First-principles data

first transition state for wet NH2O⁻ cleavage of the Si-C bond in Si(OH)2F-CH3, a low-k organosilicate cluster model, in water, 3 further explicit waters, etchant at 1 mol/L, associative path; at this point: Si-O forms; B3LYP-D4/C-PCM; r(Si–C_leaving): 1.853 angstrom; imaginary frequency magnitude: 58 cm^-1; interatomic distance r(Si-O) for the developing bond: 2.655 angstrom; bond angle between the attacking and departing groups: 80 degrees